Simulation summary

| formula | space group | system | functional | remark | result |
|---|---|---|---|---|---|
| O atom loss from gaseous Ni(O)H to form NiH | - | - | PBE0-D3(BJ)//ωB97X-D3(BJ) | not checked against measurements; a ground state's spin is unsure | bond dissociation energy at 0 K 3.00 eV |
| amorphous In-Ga-Zn oxide (In:Ga:Zn = 1:2:1) | - | O atom (bonded to 1 In and 2 Ga; 2.82 Å from the defect) at interstitial H (charge +1; as a hydroxyl; nearest metals Zn at 2.4 Å, In at 2.6 Å, In at 2.6 Å, Ga at 2.9 Å and Ga at 3.0 Å) | r2SCAN | not checked against measurements; a learned potential made the glass; without the cell's charged background, about 0.2 eV higher per unit of positive charge; with the core hole its sign may differ | initial-state O 1s binding-energy shift (relative to its element's mean in the defect-free film) 0.09 eV; initial-state O 1s binding-energy shift (relative to the same atom without the defect) 1.18 eV |
| otherwise unpassivated Si(001)-(2×1) | - | reaction CH3* + H* → CH4(g) (recombinative desorption) at the two atoms of one dimer (Si-CH3 and Si-H), 2.36 nm² cell | r2SCAN+rVV10 | - | zero-point correction to the reaction energy (to the separated products) -0.01 eV |
| AlRu | No. 221 | chemical (antisite) disorder, long-range order parameter 0.00, where 1 is ordered and 0 random | r2SCAN on PBEsol geometries | run without spin, though such a defect may be magnetic; a cell changed shape, which a film might not allow | rough share of the projected density of states at the Fermi level (on Ru) 98 %; rough share of the projected density of states at the Fermi level (on Al) 2 % |
| 4H-SiC | - | V<sub>Si</sub>–F<sub>i</sub> center, 4H polytype, charge -2, spin 1/2, on the quasi-cubic site of Si, about Cs symmetry, nucleus: Si with 4 C at 1.82 to 1.90 Å, 1.82 Å from the atom with the most spin, mean of 2 alike | PBEsol on HSE06 geometries | the isotropic part lacks core polarization | isotropic ²⁹Si hyperfine coupling a 20.4 MHz; axial ²⁹Si hyperfine coupling b (A∥ = a + 2b) 0.28 MHz |
| the gas-phase reaction WHF3 → WF2 + HF | - | - | transition-state theory on ωB97M-V//PBE0-D3(BJ) | not checked against measurements | log10 of the high-pressure rate constant in s⁻¹ (200 °C) -17.5; log10 of the high-pressure rate constant in s⁻¹ (300 °C) -12.1; log10 of the high-pressure rate constant in s⁻¹ (400 °C) -8.3 |
| aqueous [Fe(C2O4)(OH)(H2O)3] | - | octahedral, sextet, ligand bound by 2 carboxyl O; ligand, in any protonation state: oxalate | B3LYP-D4/C-PCM with 12 explicit outer waters | - | mean bond length from Fe to the ligand's carboxyl O 2.038 Å; mean bond length from Fe to hydroxide 1.908 Å; mean bond length from Fe to water 2.096 Å; number of hydrogen bonds donated to the outer waters 7; number of hydrogen bonds accepted from the outer waters 5 |
| a-InZnO (In:Zn = 1:1) | - | In atom (bonded to 6 O at 2.09 to 2.38 Å), defect-free, quenched sample 2 | r2SCAN | such values missed their lab check, which had only other elements; a learned potential made the glass | quadrupole coupling C_Q of ¹¹⁵In 132 MHz; field-gradient asymmetry η 0.81 |